Crystal & Case & Functional & Remark & Isotropic ⁷³Ge hyperfine coupling a [MHz] & Axial ⁷³Ge hyperfine coupling b (A∥ = a + 2b) [MHz] \\
\hline
rutile germanium dioxide & nickel substituting for germanium, charge -1, spin 1/2, about D2h symmetry, nucleus: Ge with 6 O at 1.81 to 1.92 Å, 3.43 Å from the atom with the most spin, mean of 4 alike & DD-PBE0 on HSE06 geometries & the isotropic part lacks core polarization & -3.34 & -0.27 \\
diamond-cubic germanium & copper substitutional, at the measured lattice, charge -2, spin 1/2, about Cs symmetry, nucleus: Ge with 4 Ge at 2.45 to 2.46 Å, 4.1 Å from the atom with the most spin, mean of 2 alike & r2SCAN on HSE06 geometries & probably depends on the cell's size; sensitive to the k-mesh; the isotropic part lacks core polarization & -7.59 & -1.88 \\